PBEsol on HSE06 geometries gives silver at the indium position in bixbyite In2O3 (charge -1, spin 1/2, on the In site with 6 O at a mean 2.19 Å, about C2 symmetry, nucleus: In with 6 O at 2.09 to 2.22 Å, 3.43 Å from the atom with the most spin, mean of 2 alike) a CQ(¹¹⁵In) of 145 MHz and a site spin magnetisation (Voronoi-cell integration) of 0.000 electrons.